Simulation summary

| compound | symmetry | system | theory | remark | lattice thermal conductivity κL at 200 K [W/m-K] | lattice thermal conductivity κL at 400 K [W/m-K] | lattice thermal conductivity κL at 600 K [W/m-K] |
|---|---|---|---|---|---|---|---|
| 4H-SiC | P6_3mc | Fe in an interstitial position (Fe(i)), 4H phase, neutral defect, spin moment 2 μB, defect density 1×10^20 cm^-3, orientationally averaged | PBEsol (partly with r²SCAN force constants) + T-matrix and Boltzmann transport | the same calculation in r2SCAN missed its lab check; leaves out scattering by the defect's spin or reorientation; from a small supercell, whose images affect the defect strongly; rough, as its distortion may be an artifact of one k-point | 245 | 113 | 79.8 |